* amorphous In-Ga-O with In:Ga = 1:1, O atom (bonded to 3 Ga; 3.95 Å from the defect) at an O vacancy (charge 0; the missing O was bonded to 3 Ga; nearest metals Ga at 1.4 Å, Ga at 1.9 Å, Ga at 2.3 Å, In at 3.4 Å and Ga at 3.7 Å): r2SCAN (remark: such values missed their lab check; a learned potential made the glass) ¹⁷O quadrupolar coupling constant C_Q 6.21 MHz, asymmetry parameter of the nuclear quadrupole interaction 0.29
* rutile SnO2 (P42/mnm), interstitial Ni, charge +2, 2 unpaired electrons, no free-carrier scattering, averaged over directions: PBEsol (partly with r²SCAN force constants) + T-matrix and Boltzmann transport (remark: the same calculation in r2SCAN missed its lab check on dopants that give free carriers; the defect's scattering is probably a little low; leaves out scattering by the defect's spin or reorientation) critical defect concentration for a 10% drop in κ_L at 300 K 2.4e+19 per cm³, critical defect concentration for a 50% drop in κ_L at 300 K 3.5e+20 per cm³
* InGaZnO4 with an amorphous structure, O atom (bonded to 1 In, 1 Ga and 1 Zn; 3.17 Å from the defect) at interstitial H (charge +1; as a hydroxyl; nearest metals Ga at 2.6 Å, In at 2.7 Å, In at 2.7 Å, Ga at 3.0 Å and Zn at 3.4 Å): r2SCAN (remark: not checked against measurements; a learned potential made the glass; includes a lasting rearrangement of the glass; without the cell's charged background, about 0.2 eV higher per unit of positive charge; with the core hole its sign may differ) initial-state ΔBE(O 1s) vs. the O mean in the defect-free film -0.07 eV, initial-state O 1s core-level shift (CLS) from the same atom's binding energy in the pristine structure -0.09 eV
* amorphous Ga-Zn-O with Ga:Zn = 1:5, Ga atom (bonded to 4 O; 3.13 Å from the defect) at an O vacancy (charge +2; the missing O was bonded to 1 Ga and 2 Zn; nearest metals Zn at 2.2 Å, Zn at 2.3 Å, Ga at 2.7 Å, Ga at 3.1 Å and Zn at 3.3 Å): HSE06 on r²SCAN geometries (remark: such values missed their lab check; a learned potential made the glass; includes a lasting rearrangement of the glass) ⁷¹Ga quadrupolar coupling constant C_Q -10.6 MHz
* C (Fd-3m), N on C's site next to S on C's site, charge 0, spin 1/2, about Cs symmetry, nucleus: C with 4 C at 1.53 to 1.58 Å, 2.95 Å from the atom with the most spin, mean of 2 alike: r²SCAN on HSE06 geometries (remark: this charge is never the stable one) integrated spin magnetization in the atom's Voronoi volume 0.012 electrons
* isolated Pd atom on free-standing monolayer 1H-MoS2 stretched biaxially by 4%, with two closest-spaced S vacancies on opposite faces, at its final position after adsorption: r²SCAN+rVV10 (remark: this method missed its lab check) perpendicular distance from the mid-plane of the sheet 1.89 Å
* β-Ga2O3, lithium incorporated on the gallium sublattice next to sulfur incorporated on the oxygen sublattice (Li(Ga)–S(O)), charge -1, spin 1/2, on the Ga site with 4 O at a mean 1.84 Å and the O site with 3 Ga at a mean 1.91 Å, about Cs symmetry, nucleus: Ga with 5 O at 1.94 to 2.13 Å and 1 S at 2.30 Å, 2.3 Å from the atom with the most spin, mean of 2 alike: HSE06 (remark: this charge is never the stable one) ⁶⁹Ga nuclear quadrupole coupling eQV_zz/h -11.5 MHz, nuclear quadrupole coupling asymmetry η 0.59, integrated spin magnetization in the atom's Voronoi volume -0.003 electrons, net s-electron spin within the atom's projector augmented-wave sphere -0.004 electrons, atomic p spin population ρ_p (PAW sphere) -0.005 electrons, d-orbital spin population in the atom's PAW sphere 0.001 electrons
* hydroxylated monoclinic ZrO2(-111) (bridging OH density 4.5 nm⁻²), band of the O-H stretch of OH bonded to Hf and two Zr (one mode per cell) at the reacting site after the step O-H* + O-HfCl3* → (O)2HfCl2* + HCl (earlier: HfCl4 binds at O-H and loses Cl as HCl), slab model with a cell area of 1.3 nm²: PBEsol (remark: such values missed their lab check in r2SCAN+rVV10; the product may have lower forms) harmonic vibrational frequency 3617 cm-1
* hydroxyl-terminated wurtzite ZnO(0001) with bridging OH at a surface density of 5.6 nm⁻², surface O atom (bonded to 2 H and Zn; donating 2 H bonds to F; 0.6 Å above the adsorbate-free surface's top heavy atom) beside reacted NF3 (split into NO (with O from the slab, on O) and 3 × F (on Zn)), at a coverage of 0.92/nm²: r²SCAN+rVV10 (remark: the slab has an unscreened polarization field; other products may be lower) bond distance R(O–H) 0.99 Å, bond distance R(O–Zn) 2.06 Å, minimum hydrogen–acceptor distance in hydrogen bonds donated to fluorine 1.70 Å
* GaP, nitrogen incorporated on the phosphorus sublattice next to zinc incorporated on the gallium sublattice (N(P)–Zn(Ga)), charge -1, atom: Ga with 1 N at 2.01 Å and 3 P at 2.40 to 2.41 Å, 2.0 Å from the defect: HSE06 ΔSCF on r²SCAN geometries (remark: such values missed their lab check, which had only other elements; one k-point can split like atoms by about 0.3 eV) change in gallium 2p binding energy from its perfect-crystal value -0.10 eV
* amorphous GeS2, reaction Ge-S + HCl → Ge-Cl + H-S of one molecule with one Ge-S bond, at one 2.35 Å bond picked for a low transition state, with the attacked Ge bonded to 2 S, and the leaving S to 2 Ge at an angle of 83° to the bond: r²SCAN+rVV10 (remark: not checked against measurements; a learned potential made the glass) encounter complex energy relative to the infinitely separated molecule and glass -0.16 eV
* amorphous In-Ga oxide (In:Ga = 1:5), O atom (bonded to 2 In and 1 Ga; 2.92 Å from the defect) at an O vacancy holding one H (charge +1; as H on metal; the missing O was bonded to 1 In and 2 Ga; nearest metals Ga at 1.7 Å, Ga at 1.8 Å, In at 2.6 Å, Ga at 3.3 Å and In at 3.7 Å): HSE06 on r²SCAN geometries (remark: such values missed their lab check; a learned potential made the glass) ¹⁷O quadrupolar coupling constant C_Q 5.03 MHz
* bare W(110), surface W atom (bonded to 10 W, and to N of the adsorbate; 0.1 Å above the adsorbate-free surface's top heavy atom; one of 4 alike) beside the adsorbed product of the step N2H4 → NH2* + NH2* (N2H4 dissociates at its N-N bond), coverage 0.88 per nm²: RPBE ΔSCF on r²SCAN+rVV10 geometries (remark: its lab check passed, but had no case like this; the product may have lower forms) W 4f7/2 binding energy (referenced to the Fermi level, calibrated to one measured line) 31.21 eV, tungsten 4f7/2 core-electron binding energy shift (ΔCEBE) from the same level in the substrate -0.18 eV
* bare CoSi2(111), ending in a Si-Co-Si trilayer, ordered monolayer of the carboxylic acid C19H38O2 (R-COOH → RCOO* + ½ H2, R = octadecyl), areal density 3.28 nm⁻², 2-molecule supercell: rev-vdW-DF2 (remark: not checked against measurements) SAM formation energy per molecule vs the unfunctionalized surface and gas-phase precursor (negative if exothermic) -2.39 eV, monolayer formation energy per unit area from the uncoated surface and the gas (negative if favourable) -7.9 eV/nm², substrate workfunction (WF) before SAM deposition 5.32 eV
* thermal ALD of NiAl on Al-terminated NiAl(100) from Ni(dmap)2, then AlH(CH3)2, doses: 10 Pa for 2 s then 100 Pa for 10 s, with 5 s purges, dmap: 1-dimethylamino-2-propoxide: a mean-field microkinetic model on RPBE//rev-vdW-DF2 (worse than guessing on published processes) (remark: this model missed its lab check; growth from the precursor alone may be false; the precursor already loosens a ligand as it lands; the model has no sink for the precursor's carbon, so any that stays limits growth; saturation is unsure, as dense layers rebuild the surface; unlimited, CVD-like growth from an endless supply of gas, off the film's composition, with solid C favoured; the amount may depend on the film's assumed reach; the co-reactant alone keeps depositing its own metal; the precursor alone deposits more if its residues can form a compound) net Al GPC at 400 °C 71000 atoms/nm², net Ni GPC at 400 °C 6700 atoms/nm²
* amorphous Ga-Zn-O with Ga:Zn = 2:1, O atom (neighbours Ga at 1.81 Å (which has 4 O), Ga at 1.84 Å (4 O), Ga at 1.90 Å (5 O)), melt-quench model no. 1, without defects, 1 eV smearing, energy calibration from the experimental ZnO peak position: r²SCAN with a full core hole (remark: such values missed their lab check; a learned potential made the glass) X-ray absorption onset E_onset at the O K edge (0.25 Mb criterion) 533.33 eV, E_centroid (O K-edge XAS, 528–548 eV) 538.99 eV, 1st peak energy in O K-XANES (of 2 peaks) 535.2 eV, photon energy of O K-edge absorption peak 2 of 2 537.9 eV
* reaction NiCp(NO)* → Ni(Cp)* + NO* on Ni-terminated δ-Ni2Si(100) (axes b < a < c) precovered with 3.8 Cl per nm², periodic surface cell of 1.05 square nanometres: rev-vdW-DF2 (remark: this method missed its lab check on clean surfaces' barriers; the layer rearranges into a higher form than its reference, and a lower one may exist; an adsorbate's ring lies on the surface, and has nearly left its metal) barrier height from the adsorbed reactant to the transition state 0.58 eV
* IrSi (#62), vacancy-mediated migration of tungsten, Ir sublattice, paired with V_Ir, lattice parameters b < a < c: r2SCAN (remark: this method missed its lab check; a lower path may be missing) E_a for diffusion at constant c_v 2.95 eV
* H-terminated Ge(001)-(2×1), reaction GaCH3(g) + H* → GaH(CH3)* (insertion in a surface bond) at a surface Ge atom, 2.56 nm² simulation cell: r²SCAN+rVV10 product-state bond length of the newly formed Ga–Ge bond 2.40 Å, product-state bond length of the newly formed Ga–H bond 1.55 Å
* bilayer of GaSe-type Ga2SeTe (Se-Ga-Ga-Te from the bottom) on GaSe-type Ga2SeTe (Te-Ga-Ga-Se from the bottom) midway between AbbA BccB and AbbA CaaC stacking, stacking order: bottom → top, anions: uppercase: rev-vdW-DF2 in Quantum ESPRESSO on VASP's geometries (remark: not checked against measurements; sensitive to the choice of valence shells) E_rel (reference: AbbA BccB stacking) 16.37 meV per unit cell
* InP, potassium incorporated on the indium sublattice (K(In)), q = -2, K relaxed off-site, no electron–phonon scattering, defect density 1e20 cm⁻³: HSE06 (partly with r²SCAN force constants) + T-matrix and Boltzmann transport (remark: the same calculation in r2SCAN missed its lab check on dopants that give free carriers; the defect's scattering is probably a little low) mean defect-induced phonon scattering rate at 0.5 THz 0.24 ns⁻¹, mean defect-induced phonon scattering rate at 1 THz 6.4 ns⁻¹, mean defect-induced phonon scattering rate at 1.5 THz 130 ns⁻¹, mean defect-induced phonon scattering rate at 2 THz 80 ns⁻¹, mean defect-induced phonon scattering rate at 3 THz 60 ns⁻¹
* TiN (#225), brittle cleavage along a (100) sheet of F solutes occupying N lattice sites, 2.79 F/nm² (1 per 4 in-plane primitive cells), charge-neutral cell, cleaved between planes 2.12 Å apart, Ti and N in the outermost layer of both faces: RPBE on rescaled r²SCAN geometries (remark: not checked against measurements) change in relaxed cleavage energy per fluorine atom (energy of segregation from the crystal to the cleaved surface, negative means embrittlement) -0.93 eV, relative change in relaxed W_sep vs. the pure crystal -19.9 %, ideal work of separation to form two relaxed surfaces 1.637 J/m²
* bimolecular gas-phase exchange TaH2F3 + SiH4 → TaH3F2 + SiH3F: PW6B95-D3(BJ)//ωB97X-D3(BJ) (remark: not checked against measurements) enthalpy change from reactants to products at 298 K 47.3 kJ/mol
* hydroxyl-terminated bixbyite In2O3(111) with 3.4 bridging OH groups per square nanometer, surface In atom (bonded to 5 O, and to N of the adsorbate; 1.3 Å below the adsorbate-free surface's top heavy atom) beside the adsorbed product of the step O-H* + SiH2(NEt2)2 → O-SiH2(NEt2)* + HNEt2, at a coverage of 0.56/nm²: PBEsol ΔSCF on r²SCAN+rVV10 geometries (remark: its lab check passed, but had no case like this; its calibration, in a metal, may not carry over; the product may have lower forms) In 3d5/2 BE (vs. E_vac of the adsorbate-free surface, one-point calibration to experiment) 448.36 eV